crystal	space group	system	functional	remark	result
initially bare rutile TiO2(110), after replacing 1.7 O per nm² by 2 Br each	-	reaction O(surface) + Br2(g) → 2 Br(surface) + 1/2 O2(g), 1.15 nm² cell	rev-vdW-DF2//r2SCAN+rVV10	not checked against measurements; a rebuilt layer, which a real surface needn't reach; sensitive to the slab's thickness	mean reaction energy (from zero up to this coverage) 0.46 eV
the gas-phase dissociative electron attachment e⁻ + GeCl3(NC4H8) → GeCl2(NC4H8)⁻ + Cl	-	ligand: pyrrolidino	r2SCAN-D4//ωB97X-D3(BJ)	not checked against measurements	thermochemical threshold energy at 0 K 0.79 eV
diamond cubic Si	Fd-3m	Ga on Si's site next to interstitial Mn, in its lowest form at each charge	HSE06	-	change in formation energy at a hydrostatic volume change of -1.5% (charge +1, Fermi level at the valence band top) 121 meV; change in formation energy at a hydrostatic volume change of +1.5% (charge +1, Fermi level at the valence band top) -117 meV; change in formation energy at -2% biaxial strain in the (001) plane in the most favourable orientation (charge +1, Fermi level at the valence band top) 295 meV; change in formation energy at +2% biaxial strain in the (001) plane in the most favourable orientation (charge +1, Fermi level at the valence band top) -31 meV; change in formation energy at -1% strain under uniaxial stress along [110] in the most favourable orientation (charge +1, Fermi level at the valence band top) 115 meV; change in formation energy at +1% strain under uniaxial stress along [110] in the most favourable orientation (charge +1, Fermi level at the valence band top) -12 meV
amorphous hydrogenated silicon carbonitride (a-SiCN:H) containing 39 at.% hydrogen (Si$_{36}$N$_{22}$C$_{28}$H$_{54}$ model)	-	reaction Si-N + H2 → Si-H + H-N of one molecule with one Si-N bond, at one 1.77 Å bond picked for a low product, with the attacked Si bonded to 1 H, 1 N and 2 C, and the leaving N to 1 H and 2 Si at angles of 114° and 121° to the bond	r2SCAN+rVV10	not checked against measurements; the glass is a bond-switching model	energy of the molecule beside the bond before it reacts (relative to the free gas and the empty glass) -0.09 eV
gas-phase oxidative addition Rh(MeCp) + Si2H6 → Rh(MeCp)(SiH3)2	-	-	PW6B95-D3(BJ)//ωB97X-D3(BJ)	the same calculation in ωB97M-V missed its lab check on activation energies	transition-state enthalpy at 298 K (relative to the separated reactants, triplet path, step 2 of 2) -144.7 kJ/mol
the gas-phase ion-pair formation e⁻ + HfOCl2 → HfOCl⁺ + Cl⁻ + e⁻	-	-	B2GP-PLYP-D3(BJ)//ωB97X-D3(BJ)	not checked against measurements	thermochemical threshold energy at 0 K 9.09 eV
gas-phase reaction Al(N(CH3)2)Cl2 → AlHCl2 + CH3NCH2	-	-	ωB97M(2)//PBE0-D3(BJ)	not checked against measurements	reaction enthalpy at 298 K 184.4 kJ/mol
gaseous Al(NCO)⁻	-	doublet, anion of: (isocyanato)aluminium	ωB97X-D3(BJ)	more diffuse functions might bind the anion more	Hirshfeld charge on the Al atom -0.44 e; Hirshfeld charge on the isocyanato ligand -0.56 e; Hirshfeld spin population on the Al atom 0.89; Hirshfeld spin population on the isocyanato ligand 0.11
pristine Ru(0001)	-	reaction [S]* + HfCp(NMe2)3 → NMe2* + [S]Hf(C5H5)(NMe2)2* (HfCp(NMe2)3 = (cyclopentadienyl)tris(dimethylamido)hafnium) at a full inhibitor layer of benzenethiol (bound by PhSH → C6H5* + S* + ½ H2; 1.9 per nm²), surface cell area 1.57 nm², p = 10 Pa	transition-state theory on rev-vdW-DF2//r2SCAN+rVV10	not checked against measurements; from a constrained structure, not a true saddle; the product can fall back, so it assumes a further step that takes 1 s; with estimated vibrations	log10 of the net rate per site in s⁻¹, ignoring competing reactions (150 °C) -20.7; log10 of the net rate per site in s⁻¹, ignoring competing reactions (250 °C) -20.6; log10 of the net rate per site in s⁻¹, ignoring competing reactions (350 °C) -20.6
non-crystalline Al$_{2}$O$_{3}$ with 7.2 surface OH groups per square nanometer	-	reaction O-H* + MoCl5 → O-MoCl4* + HCl at a full inhibitor layer of acetic acid (bound by AcOH + OH* → C2H3O2* + H2O; 5.4 per nm²), less one molecule per cell,, 1.11 nm² supercell	rev-vdW-DF2//r2SCAN+rVV10	not checked against measurements; a surface atom is drawn up, over an unknown barrier; one patch of a glass that a learned potential made; the reference layer relaxed to a lower form; the slab has a lower form	reaction energy (from the separated reactants to the adsorbed products) -0.26 eV; reaction energy (from the separated reactants to the separated products) 0.25 eV
free-standing (110) slab of monoclinic (P21/c) ZrO$_{2}$ with 8 cation layers	-	+1.5% equibiaxial strain, adsorbate-free	one-shot HSE06 on r2SCAN+rVV10 orbitals and geometries	not checked against measurements; the k-mesh can miss a band edge	ionisation energy (mean of both faces) 6.86 eV; electron affinity (mean of both faces) 1.52 eV; calculated band gap (counting any surface states) 5.34 eV
the second intermediate in the aqueous cleavage of the Si-N bond of Si(NH2)2(OH)-NHSiH3 (a cluster model of silicon nitride) by NH3	-	3 further explicit waters, etchant at 1 mol/L, associative path; at this point: adduct	B3LYP-D4/C-PCM	-	Si-N distance (bond to the leaving group) 2.007 Å
gas-phase dissociative ionization e⁻ + SiMe2(NEt2) → SiMe2 + NEt2⁺ (rearranged) + 2 e⁻	-	-	ωB97M-V//ωB97X-D3(BJ)	not checked against measurements	thermochemical threshold energy at 0 K 7.83 eV
the reaction Ni(dmap)* → Ni(CH3N(CH3)CH2C(CH3)O)* + H* on Ni(111)	-	dmap: 1-dimethylamino-2-propoxide	r2SCAN+rVV10//rev-vdW-DF2	the same calculation in rev-vdW-DF2 missed its lab check	activation barrier from the adsorbed reactant 1.04 eV
amorphous InGaZnO4	-	O atom (bonded to 2 In and 2 Zn; 3.44 Å from the defect) at interstitial H (charge -1; as H on metal; nearest metals Zn at 1.6 Å, In at 2.0 Å, Zn at 2.5 Å, Zn at 2.5 Å and Ga at 3.0 Å)	r2SCAN	not checked against measurements; a learned potential made the glass; usually not the lowest form at this charge; without the cell's charged background, about 0.2 eV higher per unit of positive charge; with the core hole its sign may differ	initial-state O 1s binding-energy shift (relative to its element's mean in the defect-free film) -0.41 eV; initial-state O 1s binding-energy shift (relative to the same atom without the defect) -0.33 eV
zincite (ZnO)	-	Mg dopant on a Zn site complexed with a Zn vacancy defect, charge -1, spin 1/2, about Cs symmetry, nucleus: Zn with 4 O at 1.96 to 1.99 Å, 3.56 Å from the atom with the most spin, mean of 2 alike	r2SCAN on HSE06 geometries	the isotropic part lacks core polarization	isotropic ⁶⁷Zn hyperfine coupling a -1.96 MHz; axial ⁶⁷Zn hyperfine coupling b (A∥ = a + 2b) 0.00 MHz
pristine Mo(110)	-	reaction Ru(C6H6)(chd) → Ru(C6H6)* + chd* (Ru(C6H6)(chd) = (benzene)(1,3-cyclohexadiene)ruthenium), 1.12 nm² supercell	r2SCAN+rVV10	not checked against measurements	reaction energy (from the separated reactants to the adsorbed products) -5.19 eV
gaseous AsCl2(OtBu)⁻	-	doublet, anion of: (tert-butoxy)dichloroarsine	ωB97X-D3(BJ)	-	As-Cl distance (center to ligand) 2.497 Å; As-O distance 1.765 Å; Cl-As-Cl angle 163 degrees; Cl-As-O angle 92 degrees
free pair of neutral iron and strontium atoms	-	collision: head-on, energy: CM frame, electronic state: lowest found	scalar-relativistic MP2	not checked against measurements	distance of closest approach (at 100 eV) 1.003 Å; distance of closest approach (at 3000 eV) 0.4034 Å
TMS-functionalized amorphous SiO$_{2}$ with 2.1 O-TMS groups/nm² and 2.1 OH groups/nm²	-	etch step (*O)3Si(OH) + HF(g) → (*O)3SiF + H2O(g) (HF replacing OH), scission of the 1.62 Å bond at the Si with starting Si-O bonds of 1.60, 1.61, 1.62 and 1.65 Å, in-plane cell area 1.45 nm²	HSE06-D3(BJ)//r2SCAN+rVV10 with a CCSD(T) cluster correction	not checked against measurements; one patch of a glass that a learned potential made; one site of one small amorphous model	adsorption energy before reaction (negative if bound) -0.45 eV; reaction energy (from the separated reactants to the separated products) -0.10 eV; reaction energy (from the separated reactants to the adsorbed products, before desorption) -0.63 eV; desorption energy of the gaseous product 0.53 eV
gaseous CoF⁻	-	quartet, anion of: cobalt monofluoride	ωB97X-D3(BJ)	-	zero-point energy 0.031 eV; harmonic wavenumber 500 cm-1
CH$_{3}$NH$_{2}$* → CH$_{3}$NH* + H* on Rh(111)	-	-	rev-vdW-DF2	not checked against measurements	reaction energy (each species adsorbed separately) 0.11 eV
w-Al$_{0.67}$Sc$_{0.33}$N:In with In at 16.7% of cation sites	-	fully relaxed, single Al$_{24}$Sc$_{16}$In$_{8}$N$_{48}$ SQS, single domain	HSE06	the same calculation in r2SCAN+rVV10 missed its lab check	piezoelectric constant d33 19.3 pm/V; piezoelectric constant d31 -7.2 pm/V; piezoelectric constant d15 -2.9 pm/V; piezoelectric constant d33,f of a clamped film (along c) 10.59 pm/V
beta-Si3N4	P63/m	interstitial Fe, charge +1, spin 3/2, about S6 symmetry, nucleus: N with 3 Si at 1.75 to 1.76 Å, 2.44 Å from the atom with the most spin, mean of 6 alike	HSE06	-	net p spin on the atom (in its PAW sphere) 0.009 electrons